Task: estimate the DFT-r2SCAN result for the (100) surface of stannite CuZn2InS4 (I-42m) (13.6 Å film).
Answer: surface formation energy 1.06 J m⁻²

Task: estimate the optB86b-vdW result for a (001) film of TaPt2 (about 10 Å thick, with Ag for the outermost Pt).
Answer: N(E) within ~0.2 eV of EF 0.743 states/eV per atom

Q: What does OFR2 give for Pb substituting for Sn in D019 Ti3Sn (P63/mmc) (25% Pb)?
A: The N(E) within ~0.4 eV of EF is 1.212 states/eV per atom.

Task: estimate the DFT (LDA) result for a TaRh2(001) slab (I41/amd, no. 141) (slab thickness = 17.9 Å) (remark: doubtful: it includes the strain energy of another functional's geometry).
Answer: surface formation energy 3.03 J m⁻²

Q: What does DFT-PBEsol give for a Ge_Al center (site 2 of 2) in ordered In0.5Al0.5Sb (R3m, no. 160) (site fraction 1/8)?
A: The substitution energy E_sub is 0.90 eV.

Q: What does TASK give for MgCd2Cl6 (C2/m, no. 12)?
A: The calculated E_gap is 5.82 eV.

Task: estimate the r²SCAN+rVV10 result for a Mn_Ta center in 211 MAX phase Ta2AlC (site fraction 1/16).
Answer: N(E) within ~0.4 eV of EF 0.303 states/eV per atom, spin polarization near the Fermi level 6.75 %, total magnetic moment per cell 3.497 Bohr magnetons and maximum spin magnetic moment on a single atom 3.306 Bohr magnetons

Q: What does DFT-HSE06 give for SrInClBr2 (P21/m, no. 11)?
A: The unit-cell parameter a is 7.797 Å, the length of lattice vector b is 4.752 Å, the c-axis length is 9.605 Å, the density is 3.712 g/cm3, the average distance from each atom to its closest neighbor is 3.053 Å and the conventional-cell β is 91.11 deg.

Q: What does DFT-PBEsol give for a Bi_Hf center in Hf2Ge (I4/mcm, no. 140) (site fraction 1/16)?
A: The substitution energy E_sub is 2.25 eV.

Q: What does mBEEF give for a Ti2Si(11-20) slab (P63/mmc, no. 194) (slab thickness = 8.8 Å)?
A: The calculated E_gap is 0.00 eV.

Task: estimate the DFT (LDA) result for strontium hexafluorogermanate (R-3m, no. 166).
Answer: average electron effective mass 0.55 m₀

Task: estimate the DFT-r2SCAN result for a SrAu2Sn2(100) slab (P21/m, no. 11) (slab thickness = 9.5 Å).
Answer: E_vac − EF 3.94 eV

Task: estimate the TM result for Y6RuIn2 (P31m, no. 157).
Answer: N(E) within ~0.4 eV of EF 1.216 states/eV per atom

Q: What does DFT-HSE06 give for an ordered In0.2Al0.8P0.2Sb0.8(100) slab (I-4, no. 82) (slab thickness = 9.6 Å)?
A: The calculated E_gap is 0.97 eV.

Task: estimate the DFT-r2SCAN result for TaMoW2B2 (Cmmm, no. 65).
Answer: average volume per atom 12.6 Å³ per atom

Task: estimate the DFT-HSE06 result for an YFe4Si2(100) slab (P42/mnm, no. 136) (slab thickness = 7.0 Å).
Answer: calculated E_gap 0.00 eV

Task: estimate the DFT (LDA) result for a neutral Vac_Sr center (5-fold site) in strontium stannate (C2221, no. 20) (vs. pure elements, 40 atoms/cell) (remark: doubtful: it includes the strain energy of another functional's geometry).
Answer: defect formation energy 9.48 eV

Task: estimate the SevenNet-0 (machine-learned potential) result for Ca4BiSb3O14 (C2/m, no. 12).
Answer: enthalpy of formation -2.06 eV atom⁻¹

Task: estimate the DFT-HSE06 result for MnIrCl6 (C2, no. 5).
Answer: net magnetization 0.50 Bohr magnetons per atom

Task: estimate the HISS result for a Ba2Sr7(10-11) slab (P-3m1, no. 164) (slab thickness = 10.5 Å).
Answer: N(E) within ~0.2 eV of EF 1.337 states/eV per atom

Q: What does DFT-PBEsol give for Mn2PdPtTe8 (C2/m, no. 12)?
A: The N(E) within ~0.4 eV of EF is 0.566 states/eV per atom, the spin polarization near the Fermi level is -27.25 %, the maximum spin magnetic moment on a single atom is 2.551 Bohr magnetons and the MnPdTe4–MnPtTe4 mixing energy (P2/m endmembers as reference) is 0.772 meV atom⁻¹.

Q: What does DFT-HSE06 give for a neutral Vac_S center (site 1 of 2) in K2CdSnS4 (C2, no. 5) (vs. pure elements, 32 atoms/cell)?
A: The defect formation energy is 1.81 eV.

Task: estimate the DFT-r2SCAN result for a neutral Vac_Y center in LaYRh4Si4 (P4/mmm, no. 123) (cell size N_atoms = 40).
Answer: N(E) within ~0.4 eV of EF 0.427 states/eV per atom

Task: estimate the DFT-r2SCAN result for a Rb3HCl2(11-20) slab (P-3m1, no. 164) (slab thickness = 9.0 Å).
Answer: ionization potential (IP) 3.92 eV